Computed values

* amorphous SiO$_{2}$ surface model (OH coverage = 4.1 nm⁻²), band of the scissor of CH2 bonded to two C (mixed with the antisymmetric deformation of CH3 bonded to C; one mode per cell) at the reacting site after the step O-H* + Si(nPr)Cl3 → O-Si(nPr)Cl2* + HCl, simulation cell of 1.5 nm²: GGA-PBEsol (remark: such values missed their lab check in r2SCAN+rVV10; one small patch, and a learned potential made the glass; the product may have lower forms) harmonic normal-mode frequency 1415 cm^-1
* Si(110) surface with all other sites capped by H, band of the torsion of SiH bonded to Ge (mixed with the bend of H bonded to two Si; one mode per cell) at the reacting site after the step SiH2Cl* → SiH* + HCl(g) (at two bonded surface atoms (Ge-SiH2Cl and Ge-H)), simulation cell of 1.3 nm²: GGA-PBEsol (remark: the product may have lower forms) harmonic normal-mode frequency 490 cm^-1
* cubic In$_{2}$O$_{3}$, C-Ge pair (C$_{O}$–Ge$_{In}$), charge +3, C1 symmetry, local vibrational mode: the 4th highest of 4: r²SCAN (remark: its lab check passed, but had no case like this) mode frequency (harmonic) 670 cm^-1, harmonic vibrational wavenumber after ¹²C → ¹³C isotopic substitution of the defect's C 657 cm^-1
* amorphous Si$_{2}$N$_{2}$O at surface coverages of 1.7 nm⁻² for NH$_{2}$, 3.4 nm⁻² for OH and 3.4 nm⁻² for NH, band of the N-H stretch of hydrogen-bonded NH bonded to two Si (mixed with the O-H stretch of hydrogen-bonded OH bonded to Si; the higher in wavenumber of 2 such; one mode per cell), simulation cell of 1.2 nm²: r²SCAN+rVV10 (remark: such values missed their lab check in r2SCAN+rVV10; one small patch, and a learned potential made the glass) harmonic normal-mode frequency 3581 cm^-1, harmonic vibrational frequency upon H-to-D isotopic substitution 2615 cm^-1
* gaseous PHF⁻, singlet, anion of: fluorohydridophosphorus: ωB97X-D3(BJ) harmonic wave number ν̃ of vibration 1 of 3 in order of increasing energy 645 cm^-1, harmonic wave number ν̃ of vibration 2 of 3 in order of increasing energy 914 cm^-1, harmonic wave number ν̃ of vibration 3 of 3 in order of increasing energy 2287 cm^-1
* baddeleyite-type HfO$_{2}$, Si-H pair (Si$_{Hf}$–H$_{i}$), charge +1, C1 symmetry, local vibrational mode: the 2nd highest of 6, a bend or wag of H across its bond to O: RPBE at r²SCAN's lattice mode frequency (harmonic) 1085 cm^-1
* MgO in Fm-3m, B on Mg's site next to interstitial H, charge 0, C3v symmetry, local vibrational mode: the 3rd highest of 4: PBEsol at r²SCAN's lattice (remark: its lab check passed, but had no case like this) mode frequency (harmonic) 849 cm^-1
* wurtzite GaN in P63mc, interstitial H next to interstitial N, charge +1, C1 symmetry, local vibrational mode: the 5th highest of 7, mostly of atoms other than the defect's H and N: r²SCAN (remark: may lie within the host's longitudinal optical band) mode frequency (harmonic) 753 cm^-1
* monoclinic ZrO2 in P21/c, interstitial H, charge +1, C1 symmetry, local vibrational mode: the highest of 2, mainly a stretch of O-H: RPBE at r²SCAN's lattice mode frequency (harmonic) 3447 cm^-1
* gaseous TaFCl⁺, triplet, cation of: chlorofluorotantalum: ωB97X-D3(BJ) harmonic wave number ν̃ of vibration 1 of 3 in order of increasing energy 124 cm^-1, harmonic wave number ν̃ of vibration 2 of 3 in order of increasing energy 475 cm^-1, harmonic wave number ν̃ of vibration 3 of 3 in order of increasing energy 760 cm^-1
* gaseous ClO3⁻, singlet, anion of: chlorine trioxide: ωB97X-D3(BJ) harmonic wave number ν̃ of vibration 1 of 6 in order of increasing energy 488 cm^-1, harmonic wave number ν̃ of vibration 2 of 6 in order of increasing energy 488 cm^-1, harmonic wave number ν̃ of vibration 3 of 6 in order of increasing energy 627 cm^-1, harmonic wave number ν̃ of vibration 4 of 6 in order of increasing energy 1004 cm^-1, harmonic wave number ν̃ of vibration 5 of 6 in order of increasing energy 1056 cm^-1, harmonic wave number ν̃ of vibration 6 of 6 in order of increasing energy 1056 cm^-1
* gaseous H2S2⁻, doublet, anion of: disulfane: ωB97X-D3(BJ) harmonic wave number ν̃ of vibration 1 of 6 in order of increasing energy 210 cm^-1, harmonic wave number ν̃ of vibration 2 of 6 in order of increasing energy 228 cm^-1, harmonic wave number ν̃ of vibration 3 of 6 in order of increasing energy 416 cm^-1, harmonic wave number ν̃ of vibration 4 of 6 in order of increasing energy 437 cm^-1, harmonic wave number ν̃ of vibration 5 of 6 in order of increasing energy 2757 cm^-1, harmonic wave number ν̃ of vibration 6 of 6 in order of increasing energy 2758 cm^-1
* β-Si3N4(0001) with 6.0 NH2 and 6.0 NH per nm², gain peak (mostly the symmetric N-H stretch of hydrogen-bonded NH2 bonded to two Si) in the infrared difference spectrum (after less before, reacting groups only, field normal to the surface, 20 cm-1 line width) of the step N-MoF5* + NH3 → N-MoF4(NH2)* + HF (earlier: MoF6 binds at N-H and loses F as HF; one surface proton had also moved), 1.5 nm² cell: r²SCAN+rVV10 (remark: such values missed their lab check in r2SCAN+rVV10; the product may have lower forms) harmonic normal-mode frequency 3126 cm^-1
* gaseous ZrHCl, name: chlorohydridozirconium: ωB97X-D3(BJ) harmonic wave number ν̃ of vibration 1 of 3 in order of increasing energy 326 cm^-1, harmonic wave number ν̃ of vibration 2 of 3 in order of increasing energy 407 cm^-1, harmonic wave number ν̃ of vibration 3 of 3 in order of increasing energy 1636 cm^-1
* 4H-SiC, Ga-C pair (Ga$_{Si}$–C$_{i}$), 4H polytype, charge -1, Cs symmetry, local vibrational mode: the highest of 2, mainly a stretch of C-C: PBEsol at r²SCAN's lattice mode frequency (harmonic) 1539 cm^-1
* gaseous AlOF2, name: difluorooxoaluminium: ωB97X-D3(BJ) harmonic wave number ν̃ of vibration 1 of 6 in order of increasing energy 210 cm^-1, harmonic wave number ν̃ of vibration 2 of 6 in order of increasing energy 242 cm^-1, harmonic wave number ν̃ of vibration 3 of 6 in order of increasing energy 286 cm^-1, harmonic wave number ν̃ of vibration 4 of 6 in order of increasing energy 682 cm^-1, harmonic wave number ν̃ of vibration 5 of 6 in order of increasing energy 914 cm^-1, harmonic wave number ν̃ of vibration 6 of 6 in order of increasing energy 956 cm^-1
* H-terminated Ge(100)-(2×1) (one H per dimer atom), gain peak (mostly the antisymmetric deformation of CH3 bonded to N) in the infrared difference spectrum (after less before, reacting groups only, field normal to the surface, 20 cm-1 line width) of the step Ge-H* + Hf(NEtMe)4 → Ge-Hf(NEtMe)3* + HNEtMe, simulation cell of 1.3 nm²: r²SCAN+rVV10 (remark: the product may have lower forms) harmonic normal-mode frequency 1500 cm^-1
* zinc-blende SiGe in F-43m, interstitial F, an ordered alloy, charge -1, C3v symmetry, local vibrational mode: the highest of 3, mainly a stretch of Si-F, in a phonon gap: r²SCAN (remark: its lab check passed, but had no case like this; the cell may be too small; may depend on the cell's size and k-points) mode frequency (harmonic) 333 cm^-1, harmonic frequency with one ²⁸Si atom 1.85 Å from the defect's F replaced by ³⁰Si 330 cm^-1
* saturated AlN(10$\bar{1}$0) with one Al–NH$_{2}$ bond per topmost Al and one N–H bond per topmost N, band of the symmetric N-H stretch of NH2 bonded to Al and Hf (one mode per cell) at the reacting site after the step N-H* + HfCl4 → N-HfCl3* + HCl, simulation cell of 0.9 nm²: HSE06-D3(BJ) (remark: the product may have lower forms) harmonic normal-mode frequency 3455 cm^-1
* bare α-Al2O3(0001), band of the symmetric Si-C stretch of CH3 bonded to Si (mixed with the motion of the slab's own bonds; one mode per cell) at the reacting site after the step SiMe3(NMe2) → SiMe3* + NMe2*, 1.4 nm² cell: GGA-PBEsol (remark: such values missed their lab check in r2SCAN+rVV10; the product may have lower forms) harmonic normal-mode frequency 643 cm^-1
* gaseous WOBr⁻, triplet, anion of: bromooxotungsten: ωB97X-D3(BJ) (remark: a ground state's spin is unsure) harmonic wave number ν̃ of vibration 1 of 3 in order of increasing energy 54 cm^-1, harmonic wave number ν̃ of vibration 2 of 3 in order of increasing energy 209 cm^-1, harmonic wave number ν̃ of vibration 3 of 3 in order of increasing energy 994 cm^-1
* 2H-WSe2 in P63/mmc, interstitial H next to interstitial H, 2H polytype, at the measured lattice, charge 0, Ci but nearly C2h symmetry, local vibrational mode: the 3rd highest of 5, mainly a rattling of the whole H2 molecule: r²SCAN mode frequency (harmonic) 635 cm^-1, harmonic wavenumber with deuterium substituted for both of the defect's hydrogen atoms 456 cm^-1
* Ru(0001) (clean), band of the up-and-down vibration of H bonded to three Ru (one mode per cell) at the reacting site after the step EtSH → SEt* + H* (EtSH dissociates at a bond to H), simulation cell of 1.0 nm²: rev-vdW-DF2 (remark: such values missed their lab check in r2SCAN+rVV10; the product may have lower forms) harmonic normal-mode frequency 1165 cm^-1
* ZrHfO$_{4}$ in Pc, vacancy-H pair (V$_{O}$–H$_{i}$), polar orthorhombic phase, Hf and Zr in alternate (001) planes, charge -3, at a 3-fold site of O, C1 symmetry, local vibrational mode: the 3rd highest of 3: HSE06 at r²SCAN's lattice (remark: may lie within the host's longitudinal optical band) harmonic vibrational frequency (96-site supercell, single k-point) 806 cm^-1